rev-vdW-DF2 gives the reaction ZrF4* + AlCl3* → AlCl3F* + ZrF3* on Al-terminated D023-ZrAl3(110) (remark: this method puts whole depositions too far uphill) a reaction energy relative to isolated adsorbed species, without coadsorbate interactions of 0.91 eV. r2SCAN+rVV10 gives the reaction Al-O + CH3OH → Al-OCH3 + H-O of one molecule with one Al-O bond in amorphous LaAlO$_3$ network (lowest among the bonds of this kind examined) (remark: barely checked against measurements; a learned potential made the glass; probably about 0.2 eV too low, to judge by coupled cluster on molecules; the search is unsure in glasses with a metal; the molecule may have easier ways to react; the attacked bond doesn't fully break) a transition-state energy relative to the gas-phase molecule and pristine glass of 0.46 eV. RPBE on r2SCAN geometries predicts that a Re substitutional on Ti (Re$_{Ti}$) in Ru-Ti compound RuTi [Pm-3m] (remark: not checked against measurements; may not be converged with the cell's size) has a dissolution energy of Re with elemental bulk Re and Ti as reference states of 2.34 eV. PW6B95-D3(BJ)//ωB97X-D3(BJ) predicts that the reactant complex (RC) for the insertion reaction Ta(CH$_3$)$_3$Cl$_2$ + GeH$_2$ → Ta(GeH$_2$Cl)(CH$_3$)$_3$Cl in the gas phase (multiplicity: singlet) (remark: not checked against measurements) has an enthalpy change from the free reactants at 298 K of -119.7 kJ/mol. optB86b-vdW on r2SCAN geometries gives Zn hopping between interstitial positions in NbSi$_2$ (niobium disilicide) [P6$_2$22] (remark: not checked against measurements) a diffusion barrier along [100] of 0.73 eV, a migration barrier in all three dimensions of 1.10 eV and a solution energy at the highest saddle point, relative to bulk Zn of 3.99 eV. RPBE predicts that Ru diffusion along the coincidence interface of Mo(001) with TiN(001) (matched at 8:9 surface cells, rotated by 45°, TiN strained by -0.7% and -0.7%) (remark: the same calculation in r2SCAN missed its lab check; an idealized interface) has a vacancy-mediated migration barrier of substitutional Ru on Mo sites along [010], as an Ru–vacancy pair of 2.52 eV, a vacancy-mediated migration barrier of substitutional Ru on Mo sites along [-100], as an Ru–vacancy pair of 2.52 eV, an E$_m$ of the Ru interstitial/interstitialcy along [010] of 1.84 eV and an E$_m$ of the Ru interstitial/interstitialcy along [-100] of 1.84 eV. harmonic transition-state theory on rev-vdW-DF2 predicts that cyclo[CH(SiI)CHCHCHCH]* → cyclo[CH(Si)CHCHCHCH]* + I* on the Si-terminated (110) surface of Mo$_5$Si$_3$ (remark: this method missed its lab check on barriers; a bond is so stretched that an adsorbate may be little more than its pieces; the barrier may be far too high, as the path may not begin at the reactant's lowest pose) has a log10 k$_{fwd}$ (s⁻¹) at 200 °C of 6.1, a log10 k$_{fwd}$ (s⁻¹) at 300 °C of 7.3 and a log10 k$_{fwd}$ (s⁻¹) at 400 °C of 8.1. r2SCAN ΔSCF on HSE06 geometries gives a Si atom (bonded to 4 O at 1.59 to 1.68 Å; 2.3 Å from the defect's centre; 2.5 Å into the amorphous SiO2 from the interface) at interstitial H (charge +1; 2.8 Å into the amorphous SiO2 from the interface) in a stack of simulation model 2 of a non-crystalline SiO$_2$ layer over non-crystalline InGaZnO$_4$ (remark: atoms' shifts narrowly missed their lab check; one small model of the interface; the frozen core made Si's shifts 12% too large in test molecules) a ΔE$_B$(Si 2p) referenced to the average line position inside the a-SiO$_2$ layer without the defect of 0.48 eV. TASK on r2SCAN geometries gives GaSb (space group F-43m) doped with 5.5×10²⁰ cm⁻³ Al occupying 3.12% of the Ga sublattice (neutral dopants in a periodic supercell, lattice constants fixed at the undoped r2SCAN+rVV10 values, without SOC) (remark: not checked against measurements) a host-core-aligned shift of the valence band maximum (VBM) with doping of -0.011 eV, a spectral weight retained by the valence band edge of 100 %, an aluminum character of the valence band edge of 0.3 %, a host-core-aligned shift of the conduction band minimum (CBM) with doping of 0.048 eV, a conduction-band-edge spectral weight after doping of 98 % and an Al character of the CBM of 0.3 %. r2SCAN predicts that an O atom (bonded to 3 In and 1 Ga; 3.88 Å from the defect) at an O vacancy with one H 4.3 Å away (charge -1; as H on metal; the missing O was bonded to 2 In and 1 Ga; the metals nearest to the vacant site are In at 1.8 Å, In at 2.0 Å, In at 2.2 Å, In at 2.3 Å and In at 3.8 Å) in indium gallium oxide (amorphous, 2 In per 1 Ga) (remark: such values missed their lab check; a learned potential made the glass; it may ionize in a larger cell; metals trap two of the electrons, and in HSE06 such forms are almost never as stable as charge +1) has a ¹⁷O quadrupole coupling C_Q (eQV_zz/h) of 2.10 MHz and an asymmetry parameter η of the electric field gradient tensor of 0.80. r2SCAN with HSE06 band edges predicts that a Cu substitutional on Al (Cu$_{Al}$) in ordered Ga$_{0.25}$Al$_{0.75}$P [P-43m] (ordered alloy, under the most favorable growth conditions for the defect, Δμ_Cu = -0.08 eV and Δμ_Al = -1.28 eV relative to the elemental phases) (remark: not checked against measurements) has an E$_{form}$ at the VBM (q = +1) of 1.63 eV, an E$_{form}$ at the VBM (q = 0) of 1.82 eV and an E$_{form}$ at the VBM (q = -2) of 3.99 eV. LDA predicts that Be-Si codoped zincblende GaN with 12.5% and 12.5% of the cations replaced, respectively (zero pressure, one Ga$_{36}$Be$_6$Si$_6$N$_{48}$ SQS) (remark: not checked against measurements) has an a-axis lattice constant of 4.354 Å.